First-principles data

The band of the Si-O stretch of OH bonded to Hf and Si (one mode per cell) at the reacting site after the step O-HfCl2(OH)* + H2O → O-HfCl(OH)2* + HCl (earlier: HfCl4 binds at O-H and loses Cl as HCl, then H2O replaces the grafted group's Cl with OH, releasing HCl) on hydroxylated (101) face of α-cristobalite SiO2 with 4.9 OH nm⁻² present as single silanols (cell area 1.6 nm²) was studied in rev-vdW-DF2 (remark: the product may have lower forms), where its d_avg of the bonds involved in the stretching mode equals 1.683 Å.